Computed values

Compound; Space group; Case; Functional; Remark; Result; expt.
Ga₃PNSb; Cm, No. 8; -; HSE06; -; ΔHf -0.1 eV atom⁻¹; -
2H-TaS₂; -; +3% uniaxial strain parallel to [11-20]; BEEF-vdW; -; "N(E) within ~0.2 eV of EF 0.821 states/eV per atom; energy difference ΔE with respect to the unstrained lattice 8.461 meV per atom; axial stress under uniaxial loading (tensile positive) 4.262 GPa"; -
CdS; R3m; -; r2SCAN; -; theoretical energy band gap 1.6 eV; CdS (wurtzite, P63mc): band gap 2.42 eV (at Γ)
LaYGaAl; Amm2, No. 38; -; PBEsol; without LO-TO splitting; maximum zone-center phonon frequency (no LO-TO splitting) 279 cm-1; -